tetragonal Mg$_2$SSe (P$\bar{4}$m2, no. 115), +1.5% biaxial strain in the (100) plane by r2SCAN -> c-axis lattice parameter 5.874 Å, mass per unit volume 2.679 g/cc, mean nearest-neighbor separation 2.500 Å, shortest S nearest-neighbour distance 2.475 Å, longest center-to-vertex distance in the S coordination polyhedron 2.490 Å, strain component in the direction normal to (100) -1.245 %